DFT results

- monoclinic hafnium(IV) oxide, Si at the Hf position next to Al at the Hf position, charge 0, spin 1/2, about C1 symmetry, nucleus: Hf with 7 O at 2.05 to 2.20 Å, 2.2 Å from the atom with the most spin: r2SCAN on HSE06 geometries (remark: a lower, rearranged state exists; the isotropic part lacks core polarization) ¹⁷⁷Hf Fermi contact hyperfine interaction -17.2 MHz, axial part (A∥ − A_iso)/2 of the ¹⁷⁷Hf hyperfine tensor -0.91 MHz
- alpha-SnO (P4/nmm), vacancy of Sn next to interstitial H, charge -1, C1 but nearly Cs symmetry: HSE06 at r2SCAN's lattice bond length r(H–O) in the defect centre 0.968 Å, H···A distance (A = nearest acceptor faced by the defect H, here O) 2.363 Å